compound	space group	case	method	remark	closest H-O contact [Å]	distance from H to the nearest occupied ideal O lattice site [Å]	H displacement from the center of the nearest Ru vacancy [Å]
tetragonal RuO₂ (ruthenia)	No. 136	H bound to the Ru vacancy, H coordinated by 1 O	r2SCAN	run without spin, though r2SCAN would give the crystal moments	0.97	0.95	1.0